Simulation summary

amorphous InGaZnO4 (cooled at 3 K/ps), O atom (bonded to 3 In; 3.21 Å from the defect) at interstitial H (charge -1; as H on metal; nearest metals Zn at 1.7 Å, Zn at 1.9 Å, In at 2.2 Å, Ga at 2.7 Å and Ga at 3.1 Å); DFT-r2SCAN (remark: such values missed their lab check; a learned potential made the glass; usually not the lowest form at this charge; includes a lasting rearrangement of the glass); oxygen-17 quadrupolar coupling C_Q 4.39 MHz; η_Q 0.72